Computed values

Q: What does r2SCAN give for GeSi13 [No. 8] (P = 1.5 GPa)?
A: The longest distance from Si to its first shell of neighbours is 2.385 Å and the change in volume is -1.505 %.

Q: What does HSE06 give for Ag2HgSiS3Te [No. 8] (+1% biaxial strain parallel to (010))?
A: The longest distance from Si to its first shell of neighbours is 2.135 Å and the strain normal to the (010) plane is -1.012 %.

Q: What does r2SCAN give for CSi5 [No. 21]?
A: The longest distance from Si to its first shell of neighbours is 2.340 Å.

Task: estimate the PBEsol result for orthorhombic MnCoSi [Pnma] (+1% biaxial strain in the (001) plane).
Answer: longest distance from Si to its first shell of neighbours 2.530 Å and strain normal to the (001) plane -0.757 %

Task: estimate the PBEsol result for simple cubic Si (+2.25% biaxial strain parallel to (001)).
Answer: longest distance from Si to its first shell of neighbours 2.574 Å

Q: What does r2SCAN give for ordered Sn0.45Ge0.15Si0.4 [No. 5] (under uniaxial strain of +2% in the [001] direction)?
A: The longest distance from Si to its first shell of neighbours is 2.624 Å and the mean transverse strain is -0.555 %.

Q: What does r2SCAN give for Hf3SiO [No. 63]?
A: The longest distance from Si to its first shell of neighbours is 2.783 Å.

Q: What does r2SCAN give for GeSiC [No. 46]?
A: The longest distance from Si to its first shell of neighbours is 1.921 Å.

Q: What does r2SCAN give for ordered Ge1.25Si1.75C [No. 6] (P = 5 GPa)?
A: The longest distance from Si to its first shell of neighbours is 2.350 Å and the change in volume is -3.896 %.

Q: What does r2SCAN give for La4ZnCd2HgSi4 [C2] (at 6 GPa)?
A: The longest distance from Si to its first shell of neighbours is 2.532 Å and the change in volume is -6.540 %.

Task: estimate the r2SCAN result for coesite (SiO2) [No. 15] (-1% biaxial strain parallel to (100)).
Answer: longest distance from Si to its first shell of neighbours 1.621 Å and strain normal to the (100) plane 0.507 %

Task: estimate the r2SCAN result for ordered Ge2.5Si2.5C [No. 8] (under uniaxial strain of +0.8% in the [010] direction).
Answer: longest distance from Si to its first shell of neighbours 2.478 Å and mean transverse strain -0.160 %

Task: estimate the HSE06+D3 result for Si2H2Cl4 [No. 14] (P = 4 GPa).
Answer: longest distance from Si to its first shell of neighbours 1.463 Å and change in volume -25.37 %

Task: estimate the r2SCAN result for TaNbNi2Si2 [No. 31] (P = 8 GPa).
Answer: longest distance from Si to its first shell of neighbours 2.626 Å and change in volume -3.202 %